Computed values

At the r2SCAN level, tetragonal TaRhGa2 (space group No. 123) shows a V_zz at the Ta nucleus of 18.4 ×10²¹ V/m², an electric field gradient asymmetry η at the tantalum nucleus of 0.00, a magnitude of the Ta quadrupole coupling constant of 1412 MHz, a highest zero-field quadrupole resonance frequency of the Ta nuclei of 303 MHz, a V_zz at the Rh nucleus of 5.28 ×10²¹ V/m² and an electric field gradient asymmetry η at the rhodium nucleus of 0.00.
According to r2SCAN, hexagonal LaIr2Al3 (space group No. 191) has a 450 nm reflectance of 40 %, a 550 nm reflectance of 44 %, a 633 nm reflectance of 53 % and a 650 nm reflectance of 55 %.
According to r²SCAN+rVV10, La6FeTe2 (space group P-62m) has a mean Bader effective charge Q_B of La of 0.77 e, a mean Bader effective charge Q_B of Fe of -1.55 e and a mean Bader effective charge Q_B of Te of -1.53 e.
According to r2SCAN, monoclinic W2Fe3Pt4 (space group No. 12) has an average Bader volume per W atom of 13.9 Å³, an average Bader volume per Fe atom of 10.4 Å³ and an average Bader volume per Pt atom of 17.3 Å³.
At the r2SCAN level, tetragonal Ni2CuSb (space group No. 139) shows a C_abs/V of a small sphere in water (400–700 nm) of 17 μm²/μm³ and a C_abs/V of a small sphere in water (700–1350 nm) of 12 μm²/μm³.
At the r2SCAN level, hexagonal Sr2Pd6Sb3 (space group No. 189) shows a shear elastic modulus of 26.6 GPa, an elastic modulus of 72.0 GPa, a Poisson's ratio ν of 0.35, a theoretical density of 8.07 g/cm^3, a bulk modulus B of 82.6 GPa and a universal anisotropy index (5G_V/G_R + K_V/K_R − 6) of 0.27.
At the r2SCAN level, cubic La3InC (space group No. 221) shows an unscreened Drude plasma frequency ħω_p of 2.10 eV, an energy of the lowest plasmon mode of 7.35 eV, a quasi-static Q_LSPR (−ε_1/ε_2) at 633 nm of 0.02, a solar energy absorption of an opaque layer of 50 %, a VLT (10 nm film) of 30 % and an average interband ε₂ between 800 and 2500 nm of 23.
At the r2SCAN level, monoclinic CaNiCu11 (space group No. 12) shows a worst-axis ρ_0λ of 11.6 ×10⁻¹⁶ Ω m².
At the r2SCAN level, monoclinic CaBiGaO5 (space group No. 15) shows a theoretical density of 6.04 g/cm^3.
At the r2SCAN level, Ca2AuGe2 (space group C2/m) shows a CIELAB lightness L* of 72, a color coordinate a* of 1, a CIE 1976 b* coordinate of -5 and a C* of 5.
According to r2SCAN, Ca2CeF8 (space group C2/m) has an electron effective mass along b of 5.4 m₀.
According to r2SCAN, CuPd3Se6 (space group R3) has an orbital-resolved DOS at E_F for Cu 3d (eV⁻¹ per Cu atom) of 0.29, an orbital-resolved DOS at E_F for Pd 4d (eV⁻¹ per Pd atom) of 0.38 and an orbital-resolved DOS at E_F for Se 4p (eV⁻¹ per Se atom) of 0.51.